* reaction tmeda* → CH3N(CH3)CH2CHN(CH3)CH3* + H* on Ni(111), tmeda: tetramethylethylenediamine: RPBE//rev-vdW-DF2 (remark: not checked against measurements) ΔE of reaction with adsorbates at infinite separation 0.01 eV
* gas-phase reaction HfCl4 + H2S → HfCl3(SH) + HCl: r²SCAN-D4//PBE0-D3(BJ) (remark: not checked against measurements) molar enthalpy of reaction, Δ_rH_m, at 298 K 65.6 kJ mol⁻¹
* clean (110) facet of Mo, reaction RuCpEt(CO)2 → C9H9O2Ru* + H* (by C-H scission; RuCpEt(CO)2 = dicarbonyl(cyclopentadienyl)(ethyl)ruthenium), 1.12 nm² cell, gas at 10 Pa: transition-state theory on rev-vdW-DF2//r²SCAN+rVV10 (remark: this method missed its lab check on sticking probabilities; with estimated vibrations) Arrhenius parameter Ea for the rate constant from the adsorbed state at 250 °C 0.05 eV, log10[k(250 °C)/s⁻¹] for the adsorbed precursor state reacting 12.6, lg(k_rev/s⁻¹), T = 250 °C 5.7, log10 of the reaction probability at 250 °C 0.0
* 4H-SiC (space group P63mc), N on C's site next to P on C's site, 4H polytype, charge +1, spin 1/2, on the hexagonal site of C and the hexagonal site of C, about C1 symmetry, nucleus: Si with 3 C at 1.87 to 1.89 Å and 1 N at 1.90 Å, 2.74 Å from the atom with the most spin: r²SCAN on HSE06 geometries (remark: sensitive to the k-mesh) Voronoi spin population of the atom 0.088 electrons
* α-cristobalite SiO2(101) with 4.9 single silanols per nm², reaction O-Zr(C5H5)(NMe2)2* + H2O + H2O → O-Zr(C5H5)(NMe2)(OH)* + HNMe2 + H2O (co-reactant's ligand exchange; following O-H* + ZrCp(NMe2)3 → O-Zr(C5H5)(NMe2)2* + HNMe2; the grafted Zr is bonded to one O of the surface), 1.63 nm² cell: r²SCAN+rVV10 R(H-O) in the transition-state geometry, new bond 1.47 Å, R(H-N) in the transition-state geometry, new bond 1.41 Å, R(Zr-O) in the transition-state geometry, new bond 2.30 Å, TS bond length of the shorter of the two O–H bonds that are cleaved 1.04 Å, R(O-H) in the transition-state geometry, longer of the two bonds broken 1.12 Å, d(Zr–N) at the TS (bond cleaved) 2.19 Å
* clean InN (11-20) facet, reaction Be (adatom) + In (top layer) → Be (top layer) + In (adatom) (incorporation of an adatom), 1.40 nm² cell: HSE06-D3(BJ)//r²SCAN+rVV10 (remark: not checked against measurements) incorporation energy ΔE (exothermic negative) -2.34 eV
* a-In-Zn-O (cation ratio In:Zn = 1:1), O atom (neighbours Zn at 2.00 Å (which has 5 O), In at 2.21 Å (6 O), In at 2.24 Å (6 O), Zn at 2.36 Å (6 O); 2.41 Å from the defect) at interstitial H (charge 0; as H on metal; nearest metals Zn at 1.7 Å, In at 2.1 Å, In at 2.4 Å, In at 3.0 Å and In at 3.3 Å): HSE06 on r²SCAN geometries (remark: a learned potential made the glass; the structure isn't a minimum in HSE06; this form is never the stable one in HSE06) isotropic hyperfine interaction constant of the ¹⁷O nucleus -30.2 MHz, ¹⁷O hyperfine principal value (smallest in magnitude) -1.6 MHz, principal ¹⁷O HFCC (middle in magnitude) -2.2 MHz, ¹⁷O HFC tensor principal value of greatest magnitude -86.6 MHz
* O-terminated TiN(111) (1 ML of O on the sites of the next N layer, with H on one third of the O atoms), C atom (in C5H9N2, which has no bond to the surface; bonded to H, C and N; one of 2 alike) of reacted 1,3-dimethylimidazol-2-ylidene (turned into C5H9N2 (with H from the slab, with no bond to the surface)), coverage 1.08 per nm²: RPBE ΔSCF on r²SCAN+rVV10 geometries (remark: its lab check passed, but had no case like this; an idealized termination; other products may be lower; the hole is probably overscreened in this small cell; a charge-transfer final state, so the main line may lie higher) C 1s binding energy (referenced to the Fermi level, calibrated to one measured line) 286.45 eV